Computed values

compound & symmetry & functional & density [g/cm3] & N(EF) [per eV per atom] \\
\hline
Tc2Sm & P63/mmc, No. 194 & GGA-PBE & 10.08 & 1.17 \\